Simulation summary

Within BLYP, Cu2InAuSn2 (P-4m2) is found to have a formation energy from the elements of 0.01 eV atom⁻¹.
the silver mercury indium telluride Ag₃Hg₂In₃Te₈ (P4̄) was studied in GGA-PBEsol, where its formation energy from the elements equals -0.20 eV atom⁻¹.
La₂Ni₂Al intermetallic (Immm) was studied in SevenNet-l3i5 (machine-learned potential), where its formation energy from the elements equals -0.47 eV atom⁻¹.
the barium lanthanum copper antimonide BaLaCu₂Sb₂ (P3̄m1) was studied in WC, where its formation energy from the elements equals -0.73 eV atom⁻¹.
the cadmium platinum silicide CdPt₂Si₂ (C2/m) was studied in LDA (remark: doubtful: it includes the strain energy of another functional's geometry), where its formation energy from the elements equals -0.51 eV atom⁻¹.
HfNiAl5 (P4/mmm) was studied in HSE (remark: doubtful: it includes the strain energy of another functional's geometry), where its formation energy from the elements equals -0.47 eV atom⁻¹.
Within rev-vdW-DF2, C4 Ge3 Si1 (P6̄m2) is found to have a formation energy from the elements of 0.69 eV atom⁻¹.
In2 N1 P4 Sc3 (Cm) was studied in SOGGA (remark: doubtful: it includes the strain energy of another functional's geometry), where its formation energy from the elements equals -0.78 eV atom⁻¹.